Simulation summary

| compound | system | theory | remark | segregation energy from its most stable site in bulk Mo (negative if bound) (most stable site) [eV] |
|---|---|---|---|---|
| Si at the Σ5 (310)[001] symmetric tilt grain boundary in bcc Mo | boundary loaded with 1.27 solute atoms per nm² | r²SCAN | this method missed its lab check | -0.58 |